Computed values

- ZnAl2SeTe3 [P1], uniaxial strain ε = -2.25% along [001]: r²SCAN a-axis lattice constant 5.976 Å, unit-cell parameter b 5.964 Å, c-axis length 6.983 Å, crystallographic density Dx 4.749 g/cc, average nearest-neighbour interatomic distance 2.515 Å, d_min(Te–first shell) 2.607 Å
- Rb2AcYTe4 [P2/m]: HSE calculated electronic band gap 2.28 eV